Calculated properties

1. H interstitial in amorphous InGaZnO₄, H in a hydroxyl, charge state q = +1, hydroxyl O attached to Zn at 1.93 Å and to In at 2.08 Å, next O 1.8 Å from this H: r2SCAN (remark: a learned potential made the glass; this method's wavenumbers just missed their lab check) harmonic O-H stretch wavenumber 3322 cm-1, O-H bond length 0.986 Å, Bader charge of H 0.63 e